DFT results

r²SCAN+U gives Ca3 Mn2 O14 Si4 (C2/c) (300 K) a lattice thermal conductivity within one 100 nm grain (a) of 1.9 W/(m K), a lattice thermal conductivity within one 100 nm grain (b) of 2.0 W/(m K) and a lattice thermal conductivity within one 100 nm grain (c) of 1.6 W/(m K).
r²SCAN gives K2SrNb6Cl18 (R-3) (at 300 K) a lattice thermal conductivity within one 100 nm grain (a) of 0.59 W/(m K), a lattice thermal conductivity within one 100 nm grain (b) of 0.59 W/(m K) and a lattice thermal conductivity within one 100 nm grain (c) of 0.55 W/(m K).